DFT results

Q: What does CCSD(T)//PBE0-D3(BJ) give for the gas-phase reaction YCl2(NMe2) → YCl2 + NMe2 (remark: not checked against measurements)?
A: The bond-breaking enthalpy at 298 K is 374.0 kJ mol⁻¹.

Q: What does r²SCAN give for Hg3Ca5 (I4/mcm) (r2SCAN structure)?
A: The product of bulk resistivity and electron mean free path for current along a, with constant mean free path is 24.6 ×10⁻¹⁶ Ω m², the resistivity–mean free path product for transport along c, constant-λ approximation is 18.3 ×10⁻¹⁶ Ω m² and the ρλ (constant λ, from direction-averaged σ) is 22.1 ×10⁻¹⁶ Ω m².

Task: estimate the a collision-limit estimate on ωB97M(2)//PBE0-D3(BJ) result for the gas-phase reaction [GeEt2]2 → 2 GeEt2 (remark: not checked against measurements).
Answer: upper-bound log10 k(p→∞) at 200 °C, with k in s⁻¹ 2.2, upper-bound log10 k(p→∞) at 300 °C, with k in s⁻¹ 5.3 and upper-bound log10 k(p→∞) at 400 °C, with k in s⁻¹ 7.5

Q: What does r2SCAN+rVV10 give for BuSH adsorbed on Si(111), with one H on each top Si atom (coverage 0.87 per nm², intact)?
A: The minimum non-bonding H···H separation, adsorbate to surface is 2.34 angstrom.

Task: estimate the HSE06 result for O-vacancy defect near the interface of an amorphous HfO2 film on amorphous In3GaZn2O8 (4.4 Å into the amorphous HfO2 from interface 1, at a site bonded to 3 Hf) (remark: one site in one model; one charge is only metastable; the defect moves or rebonds away from this site; not converged with the cell's size; a lower structure may be missing; this method missed its lab check).
Answer: defect level (+2/+1) above EV of a-In3GaZn2O8 5.35 eV, thermodynamic transition level (+2/+1), energy below the conduction band minimum of amorphous In3GaZn2O8 -3.08 eV, defect level (+2/+1) above EV of a-HfO2 5.81 eV, thermodynamic transition level (+2/+1), energy below the conduction band minimum of amorphous HfO2 -0.25 eV, defect level (+2/0) above EV of a-In3GaZn2O8 4.22 eV and thermodynamic transition level (+2/0), energy below the conduction band minimum of amorphous In3GaZn2O8 -1.95 eV

Q: What does r²SCAN give for a Ga atom (bonded to 4 O at 1.84 to 1.95 Å) in amorphous InGaZnO4 (defect-free, quenched sample 1) (remark: such values missed their lab check; a learned potential made the glass)?
A: The gallium-71 quadrupolar coupling C_Q is 18.9 MHz and the EFG asymmetry parameter η is 0.65.

Q: What does r2SCAN ΔSCF on r2SCAN+rVV10 geometries give for a surface Mg atom (bonded to H and 5 O; 0.1 Å above the adsorbate-free surface's top heavy atom; one of 3 alike) beside reacted trisilylamine (rearranged) on bare MgO(100) surface (coverage 0.71 per nm²) (remark: its lab check passed, but had no case like this; other products may be lower)?
A: The Mg 2p3/2 CLS relative to the substrate component is 0.42 eV, the initial-state component of the Mg 2p3/2 binding energy shift with respect to the substrate line is 0.32 eV and the final-state (screening) contribution to the Mg 2p3/2 binding energy shift from the substrate line is 0.10 eV.

Task: estimate the a mean-field microkinetic model on rev-vdW-DF2 (worse than guessing on published processes) result for the thermal ALD cycle WOCl4 → purge → Si2H6 → purge for WSi2 on Si-terminated WSi2(112) of the tetragonal phase (doses: 10 Pa for 2 s then 100 Pa for 10 s, with 5 s purges) (remark: this model missed its lab check; some by-products' volatility is assumed; saturation is unsure, as dense layers rebuild the surface; no growth of WSi2, with solid SiO2 favoured; that may be false, as this functional puts deposition too far uphill).
Answer: net Si deposition per ALD cycle at 100 °C 0.00 atoms/nm², net W deposition per ALD cycle at 100 °C 0.00 atoms/nm², net Si deposition per ALD cycle at 300 °C 0.00 atoms/nm², net W deposition per ALD cycle at 300 °C 0.00 atoms/nm², net Si deposition per ALD cycle at 400 °C 0.00 atoms/nm² and net W deposition per ALD cycle at 400 °C 0.00 atoms/nm²

Q: What does BEEF-vdW on rescaled rev-vdW-DF2 geometries give for one Mg atom filling a monovacancy 2.5 Å beneath the Cu(110) surface (remark: the same calculation in rev-vdW-DF2 missed its lab check on pure metals)?
A: The ΔE_sub (Mg from Mg(s), Cu to Cu(s)) is -0.20 eV and the ΔE_seg (this site minus the equivalent site at 3.7 Å depth) is -0.08 eV.

Q: What does transition-state theory on r2SCAN+rVV10 give for the reaction [C2H5O]* + HfCl4 → Cl* + [C2H5O]HfCl3* at a full inhibitor layer of ethanol (bound by EtOH + OH* → C2H5O* + H2O; 4.5 per nm²) on hydroxylated monoclinic ZrO2(-111) with 4.5 bridging OH nm⁻² (1.33 nm² cell, gas at 10 Pa) (remark: not checked against measurements; from a constrained structure, not a true saddle; in the adsorbed product the ligand only bridges to the surface; other bonds change too; the separated products may be too high; with estimated vibrations)?
A: The log10 of the site-normalised net rate (s⁻¹) at 150 °C, parallel reactions not considered is 4.1, the log10 of the site-normalised net rate (s⁻¹) at 250 °C, parallel reactions not considered is 3.8 and the log10 of the site-normalised net rate (s⁻¹) at 350 °C, parallel reactions not considered is 3.3.

Task: estimate the rev-vdW-DF2 result for the RuH(PF3)3* fragmentation step giving RuH(PF3)2* + PF3* on an Ru(0001) slab (remark: this method puts whole depositions too far uphill; a bond is so stretched that an adsorbate may be little more than its pieces; a ligand is bound by another atom than usual).
Answer: reaction energy at infinite separation of the adsorbed species -0.21 eV

Task: estimate the HSE06 result for the complex formed by a Ge substitutional on In and a N substitutional on O in bixbyite indium oxide (charge +1, spin 1/2, on the In site with 6 O at a mean 2.18 Å, about C1 symmetry, nucleus: Ge with 5 O at 1.93 to 1.99 Å and 1 N at 1.96 Å, part of the defect, 1.96 Å from the atom with the most spin) (remark: this charge is never the stable one; the isotropic part lacks core polarization).
Answer: ⁷³Ge A-tensor principal component with the smallest absolute value 18.8 MHz, germanium-73 hyperfine tensor eigenvalue with the middle absolute value 19.2 MHz and germanium-73 hyperfine interaction along the principal axis of strongest coupling 20.1 MHz